DFT results

PET-OMat-S+D3(BJ) (machine-learned potential) gives a cobalt atom occupying a nickel lattice site in NiCu₂ (Fm-3m) (site fraction 1/8) a substitution energy of 0.7 eV.